| Crystal | Space group | System | Method | Remark | Result | observed |
|---|---|---|---|---|---|---|
| ordered PbSe<sub>0.75</sub>Te<sub>0.25</sub> | P4/mmm | Bi on the Te site (Bi<sub>Te</sub>), substituted fraction x = 1/4 | r²SCAN | doubtful: the moment doesn't fit the electron count, so bands are partly filled on this k-mesh | calculated highest occupied to lowest unoccupied eigenvalue gap 0.000 eV | - |
| (100)-oriented Pd<sub>4</sub>AuIn surface | C2/m | film thickness 16.8 Å | r2SCAN+SOC | doubtful: it includes the strain energy of another functional's geometry | E<sub>surf</sub> 1.6 J m-2 | - |
| V<sub>3</sub>Mo<sub>2</sub> | R-3m | - | PET-MAD-S 1.6 (machine-learned potential) | - | arithmetic mean of the Voigt and Reuss shear moduli 67.79 GPa; polycrystalline Young's modulus (Hill) 180.3 GPa; c<sub>11</sub> 258.5 GPa; c<sub>12</sub> 127.5 GPa; c<sub>13</sub> 138.1 GPa; c<sub>33</sub> 265.2 GPa | - |
| In<sub>7</sub>AsSb<sub>6</sub> | Cm | - | LDA | - | density of electronic states g(E) within roughly 0.4 eV on either side of the Fermi level 0.075 states/eV per atom | - |
| In<sub>8</sub>P<sub>4</sub>As<sub>3</sub>Sb | P3m1 | neutral vacant P site (Va<sub>P</sub>) (site 3 of 4), 48-atom simulation cell | HSE06 | doubtful | total magnetic moment per cell 0.500 μ_B; maximum local spin moment 0.128 μ_B | - |
| (100)-oriented ordered Mg<sub>0.4</sub>Cd<sub>0.6</sub>S surface | I-4m2 | film thickness 6.1 Å | HSE06 | - | calculated E<sub>g</sub> 3.1 eV | - |
| Al<sub>4</sub>PAs<sub>2</sub>Sb | I-42m | - | r2SCAN+rVV10 | - | harmonic mean of the directional hole effective masses 0.317 m₀ | - |
| (101)-oriented Ti<sub>3</sub>Sb surface | I4/mcm | film thickness 7.0 Å | HISS | - | density of electronic states g(E) within roughly 0.2 eV on either side of the Fermi level 0.591 states/eV per atom | - |
| (100)-oriented Tb<sub>2</sub>Ni<sub>2</sub>Sn surface | P4/mbm | film thickness 7.2 Å | GGA-PBEsol | - | density of electronic states g(E) within roughly 0.2 eV on either side of the Fermi level 3.519 states/eV per atom; electron spin polarization in an energy window around E<sub>F</sub> -78.41 %; maximum local spin moment 5.920 μ_B | - |
| Hf3Si | Pm-3m | - | GGA-PBEsol | - | calculated E<sub>g</sub> 0.0 eV | - |
| WAlO<sub>4</sub> | C2/m | B on the Al site (B<sub>Al</sub>), substituted fraction x = 1/8 | MS-B86bl | doubtful: the cells may differ in a second way, such as a distortion that only some of them made, so their differences needn't come from the stated change | calculated widest gap in the density of states around E<sub>F</sub> 0.919 eV; calculated highest occupied to lowest unoccupied eigenvalue gap 0.919 eV | - |
| TiIr | Cmcm | - | WC | - | density of electronic states g(E) within roughly 0.4 eV on either side of the Fermi level 0.802 states/eV per atom | - |
| ZrAu2Al | Fm-3m | Hf substituting for Zr, 1 in 8 | r2SCAN+rVV10 | - | density of electronic states g(E) within roughly 0.4 eV on either side of the Fermi level 0.303 states/eV per atom | - |
| BaCuCrTe3 | P21/m | - | HSE06 | doubtful: it includes the strain energy of another functional's geometry | enthalpy of formation -0.9 eV atom⁻¹ | - |
| Y<sub>5</sub>Zn | P4/mmm | - | PET-OMAD-S (machine-learned potential) | - | arithmetic mean of the Voigt and Reuss shear moduli 25.50 GPa; polycrystalline Young's modulus (Hill) 63.47 GPa; c<sub>11</sub> 73.48 GPa; c<sub>12</sub> 19.03 GPa; c<sub>13</sub> 32.04 GPa; c<sub>33</sub> 59.21 GPa | - |
| SrLa<sub>4</sub> | I4/mmm | - | TM | doubtful: it includes the strain energy of another functional's geometry | enthalpy of formation 0.1 eV atom⁻¹ | - |
| (110)-oriented BaVS<sub>3</sub> surface | C222<sub>1</sub> | film thickness 17.2 Å | HSE06 | - | calculated E<sub>g</sub> 1.9 eV | - |
| (11-20)-oriented PbS surface | P6<sub>3</sub>/mmc | film thickness 8.1 Å | HLE17 | - | calculated E<sub>g</sub> 1.6 eV | bulk PbS (Fm-3m): band gap = 0.42 eV (300 K) |
| Sr2Ca3LaTe6 | C2/m | neutral La-on-Sr antisite, 36-atom cell | HSE06 | - | density of electronic states g(E) within roughly 0.4 eV on either side of the Fermi level 0.252 states/eV per atom | - |
| HfVS<sub>2</sub>Se<sub>2</sub> | C2/m | 2D slab, 1L | HSE06+D3(BJ) | doubtful | work function Φ 6.1 eV | - |
| Zn2PbSnTe4 | P2/m | - | GGA-PBEsol | - | D<sub>calc</sub> 7.423 g/cm³; mean nearest-neighbour distance 2.931 Å; length of lattice vector a 7.323 Å; b-axis lattice constant 4.210 Å; c 7.437 Å; lattice angle β of the conventional cell 109.3 deg | - |
| NbWS<sub>3</sub>Se | - | Bi on the Se site (Bi<sub>Se</sub>) in a sheet, substituted fraction x = 1/6 | LDA | doubtful | work function Φ 6.0 eV | - |
| (001)-oriented Co<sub>2</sub>Ag<sub>2</sub>Cu surface | C2/m | film thickness 11.0 Å | PBEsol+DMFT | - | calculated E<sub>g</sub> 0.0 eV | - |
| Co<sub>2</sub>Ni<sub>2</sub>InSb | P-6m2 | neutral vacant Ni site (Va<sub>Ni</sub>) (next to 6 Co, 3 In and 2 Sb), 36-atom supercell, elemental reference states | r²SCAN | not the ground state; doubtful | E<sub>form</sub> -0.4 eV | - |